r2SCAN-D4//ωB97X-D3(BJ) gives the gas-phase dissociative ionization e⁻ + WCpH2 → WH2 + Cp⁺ + 2 e⁻ (remark: not checked against measurements; a ground state's spin is unsure) a 0 K thermochemical threshold energy of 12.22 eV.

ωB97M-V//ωB97X-D3(BJ) predicts that the gas-phase ion-pair formation e⁻ + AlMe2(NCO) → AlMe2⁺ + NCO⁻ + e⁻ (remark: not checked against measurements) has a 0 K thermochemical threshold energy of 8.04 eV.

r2SCAN-D4//ωB97X-D3(BJ) gives the GaBr⁻ + O dissociation channel of electron attachment to an isolated GaOBr molecule (remark: not checked against measurements) a 0 K thermochemical threshold energy of 2.87 eV.

ωB97M-V//ωB97X-D3(BJ) gives the gas-phase dissociative ionization e⁻ + InMe2(CH2SiMe3) → InMe(CH2SiMe3) + CH3⁺ + 2 e⁻ (remark: not checked against measurements) a 0 K thermochemical threshold energy of 12.48 eV.

PBE0-D3(BJ)//ωB97X-D3(BJ) predicts that the gas-phase ion-pair dissociation e⁻ + TaFCl3 → TaFCl2⁺ + Cl⁻ + e⁻ (remark: not checked against measurements) has a 0 K thermochemical threshold energy of 8.51 eV.

CCSD(T)//ωB97X-D3(BJ) predicts that the gas-phase dissociative ionization e⁻ + AlH(vinyl) → Al(vinyl) + H⁺ + 2 e⁻ (remark: not checked against measurements) has a 0 K thermochemical threshold energy of 15.53 eV.

CCSD(T)//ωB97X-D3(BJ) predicts that the gas-phase dissociative ionization e⁻ + SeEtF → SeEt + F⁺ + 2 e⁻ (remark: not checked against measurements) has a 0 K thermochemical threshold energy of 20.82 eV.

B2GP-PLYP-D3(BJ)//ωB97X-D3(BJ) gives the gas-phase ion-pair formation e⁻ + GaCl(OMe) → GaCl⁻ + OCH3⁺ (rearranged) + e⁻ (remark: not checked against measurements) a 0 K thermochemical threshold energy of 8.53 eV.

r2SCAN-D4//ωB97X-D3(BJ) predicts that the gas-phase dissociative ionization e⁻ + AlMe2(tBu) → AlMe2⁺ + tBu + 2 e⁻ (remark: not checked against measurements) has a 0 K thermochemical threshold energy of 8.86 eV.

ωB97M-V//ωB97X-D3(BJ) gives the gas-phase dissociative electron attachment e⁻ + InH2Me → InH2 + CH3⁻ (remark: not checked against measurements) a 0 K thermochemical threshold energy of 2.70 eV.

CCSD(T)//ωB97X-D3(BJ) gives gas-phase negative ion formation via e⁻ + LuCl2 → LuCl + Cl⁻ (remark: not checked against measurements) a 0 K thermochemical threshold energy of 0.81 eV.

r2SCAN-D4//ωB97X-D3(BJ) predicts that the Ta(OH)⁻ + O dissociation channel of electron attachment to an isolated TaO(OH) molecule (remark: not checked against measurements) has a 0 K thermochemical threshold energy of 7.84 eV.

ωB97M-V//ωB97X-D3(BJ) gives the gas-phase ion-pair formation e⁻ + PH2Et → PH2⁻ + C2H5⁺ + e⁻ (remark: not checked against measurements) a 0 K thermochemical threshold energy of 9.73 eV.

CCSD(T)//ωB97X-D3(BJ) gives the gas-phase ion-pair formation e⁻ + SiHBr2 → SiHBr⁺ + Br⁻ + e⁻ (remark: not checked against measurements) a 0 K thermochemical threshold energy of 8.33 eV.

PBE0-D3(BJ)//ωB97X-D3(BJ) predicts that the gas-phase ion-pair dissociation e⁻ + BH(CO) → B(CO)⁺ + H⁻ + e⁻ (remark: not checked against measurements) has a 0 K thermochemical threshold energy of 12.96 eV.

r2SCAN-D4//ωB97X-D3(BJ) predicts that the gas-phase ion-pair formation e⁻ + Hf(CF3)Cl3 → HfCl3⁺ + CF3⁻ + e⁻ (remark: not checked against measurements) has a 0 K thermochemical threshold energy of 9.26 eV.

PBE0-D3(BJ)//ωB97X-D3(BJ) predicts that the gas-phase ion-pair formation e⁻ + TiCl3(NCO) → TiCl2(NCO)⁺ + Cl⁻ + e⁻ (remark: not checked against measurements) has a 0 K thermochemical threshold energy of 9.03 eV.

PBE0-D3(BJ)//ωB97X-D3(BJ) predicts that dissociative electron ionisation of an isolated HfI3 molecule into HfI2⁺, atomic iodine and 2 outgoing electrons (remark: not checked against measurements; includes a large, rough spin-orbit shift) has a 0 K thermochemical threshold energy of 10.90 eV.

ωB97M-V//ωB97X-D3(BJ) predicts that gas-phase negative ion formation via e⁻ + GeCl2I → GeCl2 + I⁻ (remark: not checked against measurements) has a 0 K thermochemical threshold energy of -2.28 eV.

B2GP-PLYP-D3(BJ)//ωB97X-D3(BJ) predicts that the gas-phase dissociative ionization e⁻ + PhNMe2 → C7H8N⁺ (SMILES C[N]c1ccccc1) + CH3 + 2 e⁻ (parent molecule: N,N-dimethylaniline) (remark: this method's mean absolute error is over its lab check's limit) has a 0 K thermochemical threshold energy of 10.47 eV.

B2GP-PLYP-D3(BJ)//ωB97X-D3(BJ) predicts that the OH⁺ + Mo(OH)2 + 2e⁻ fragmentation channel of gas-phase Mo(OH)3 under electron impact (remark: not checked against measurements) has a 0 K thermochemical threshold energy of 17.40 eV.

CCSD(T)//ωB97X-D3(BJ) gives gas-phase negative ion formation via e⁻ + GeBr4 → GeBr3 + Br⁻ (remark: not checked against measurements) a 0 K thermochemical threshold energy of -0.17 eV.

ωB97M-V//ωB97X-D3(BJ) predicts that the gas-phase ion-pair formation e⁻ + InMe3(NHMe2) → InMe2(NHMe2)⁺ + CH3⁻ + e⁻ (remark: not checked against measurements) has a 0 K thermochemical threshold energy of 7.76 eV.

ωB97M-V//ωB97X-D3(BJ) gives the gas-phase dissociative ionization e⁻ + nPrSH → C2H5 + CH2SH⁺ + 2 e⁻ (parent molecule: 1-propanethiol) (remark: not checked against measurements) a 0 K thermochemical threshold energy of 10.99 eV.